DFT results

compound & symmetry & case & functional & remark & result \\
\hline
Fe-Ir-Rh compound FeIr$_{2}$Rh$_{2}$ & Cm & - & BLYP & not the ground state & volume per atom 14.6 Å³ per atom \\
gold aluminum sulfide AuAlS$_{2}$ & C2/c & biaxial ε$_{∥}$ = -0.75%, (001) plane & DFT-PBEsol & - & strain energy 0.795 meV/atom; average in-plane stress (σ$_{xx}$ + σ$_{yy}$)/2 (tensile > 0) -0.914 GPa \\
CdKSbBrCl$_{5}$ & P1 & - & DFT-PBEsol & - & volume per atom 31.3 Å³ per atom \\
MoRh2Zn & I4/mmm & - & DFT-PBEsol & - & bulk modulus B 253 GPa \\